First-principles data

We ran PBE on Mg2Cd2SeTe3 (R3m) (remark: without LO-TO splitting) and found that its highest zone-center phonon is 289 cm⁻¹.

When rock salt lead telluride (under biaxial strain of -0.5% in the (110) plane) is calculated with MACE-MPA-0 (machine-learned potential), the energy relative to the unstrained cell is 0.388 meV/atom and the mean in-plane stress, positive in tension is -0.353 GPa.

When PbCaRu2O6 (I-42m) is calculated with LDA, the formation energy is -1.8 eV per atom.

We ran r2SCAN+rVV10 on ordered PbZr0.5Ti0.5O3 (P4mm, no. 99) (under biaxial strain of -1.2% in the (001) plane) and found that its lowest optical phonon at the zone centre (negative if imaginary) is 41.57 cm⁻¹.